Calculated properties

Within r²SCAN+U, CaFe2O4 in Pnma (at 600 K) is found to have a median mean free path of heat-carrying phonons of 10 nm, a κ-weighted median phonon speed of 3.9 km s⁻¹ and a thermal-conductivity-weighted median phonon lifetime of 2.3 ps.

indium monoantimonide-IV in Cmcm, No. 63 (at 300 kelvin) was studied in r²SCAN+rVV10, where its median mean free path of heat-carrying phonons equals 6.9 nm, its κ-weighted median phonon speed equals 1.8 km s⁻¹ and its thermal-conductivity-weighted median phonon lifetime equals 3.4 ps.

CaMg2VF8 in Cmmm (at 600 K) was studied in r²SCAN+U, where its median mean free path of heat-carrying phonons equals 4.3 nm, its κ-weighted median phonon speed equals 3.2 km s⁻¹ and its thermal-conductivity-weighted median phonon lifetime equals 1.3 ps.

Within r²SCAN, potassium aurate(III) (KAuO2) in Pmmm, No. 47 (at 600 kelvin) is found to have a median mean free path of heat-carrying phonons of 6.9 nm, a κ-weighted median phonon speed of 3.9 km s⁻¹ and a thermal-conductivity-weighted median phonon lifetime of 2.2 ps.

CrSbS in P213, No. 198 (at 600 kelvin) was studied in r²SCAN, where its median mean free path of heat-carrying phonons equals 53 nm, its κ-weighted median phonon speed equals 2.7 km s⁻¹ and its thermal-conductivity-weighted median phonon lifetime equals 18 ps.

Ni4Ti3Sb4 in I-42m, No. 121 (at 600 kelvin) was studied in r²SCAN, where its median mean free path of heat-carrying phonons equals 54 nm, its κ-weighted median phonon speed equals 2.9 km s⁻¹ and its thermal-conductivity-weighted median phonon lifetime equals 18 ps.

Within r²SCAN+rVV10, LuO2H2Cl in P21/m, No. 11 (at 300 kelvin) is found to have a median mean free path of heat-carrying phonons of 29 nm, a κ-weighted median phonon speed of 2.3 km s⁻¹ and a thermal-conductivity-weighted median phonon lifetime of 11 ps.

MgB9N in R-3m, No. 166 (at 600 kelvin) was studied in r²SCAN, where its median mean free path of heat-carrying phonons equals 4.6 nm, its κ-weighted median phonon speed equals 4.5 km s⁻¹ and its thermal-conductivity-weighted median phonon lifetime equals 1.2 ps.

Within r²SCAN, A15 RhNb3 (at 600 kelvin) is found to have a median mean free path of heat-carrying phonons of 26 nm, a κ-weighted median phonon speed of 2.4 km s⁻¹ and a thermal-conductivity-weighted median phonon lifetime of 12 ps.

Within r²SCAN, Al2SiSe in I-42d, No. 122 (at 600 kelvin) is found to have a median mean free path of heat-carrying phonons of 51 nm, a κ-weighted median phonon speed of 2.9 km s⁻¹ and a thermal-conductivity-weighted median phonon lifetime of 15 ps.

Within r²SCAN, Ba3Si6O9N4 in P3, No. 143 (at 300 kelvin) is found to have a median mean free path of heat-carrying phonons of 42 nm, a κ-weighted median phonon speed of 2.7 km s⁻¹ and a thermal-conductivity-weighted median phonon lifetime of 11 ps.

Sr3BCNCl2 in Pnma (at 600 K) was studied in r²SCAN, where its median mean free path of heat-carrying phonons equals 2.7 nm, its κ-weighted median phonon speed equals 2.0 km s⁻¹ and its thermal-conductivity-weighted median phonon lifetime equals 1.5 ps.